DFT results

Calculations on a substitutional sulfur impurity at the selenium site (S_Se) (next to 3 Cd and 3 Pb) in Pb4CdSe2Te3 (Cm, No. 8) (1 in every 6 substituted) with r²SCAN yield a theoretical widest gap near the Fermi level of 0.878 eV and a theoretical gap between filled and empty levels of 0.878 eV.

Calculations on a substitutional osmium impurity at the iron site (Os_Fe) (site 1 of 5) in Fe11Si (C2/m, No. 12) (1 in every 33 substituted) with HSEsol yield a density of states within about 0.4 eV of the Fermi level of 0.386 states/eV per atom, a spin polarisation near the Fermi level of -38.83 %, a net spin moment of the cell of 90.32 μB and a largest spin moment on one atom of 3.084 μB.

With LDA, we obtain for Y substituting for Ag in chalcopyrite AgAlS2 (I-42d) (1 in 10) (remark: doubtful: the moment doesn't fit the electron count, so bands are partly filled on this k-mesh) a net spin moment of the cell of 1.132 μB and a largest spin moment on one atom of 0.536 μB.

With HISS, we obtain for a substitutional nitrogen impurity at the oxygen site (N_O) (4-fold site) in clinopyroxene NaMnGe2O6 (x_N = 8.33%) a theoretical widest gap near the Fermi level of 2.924 eV, a theoretical gap between filled and empty levels of 2.924 eV, a net spin moment of the cell of 7 μB and a largest spin moment on one atom of 3.556 μB.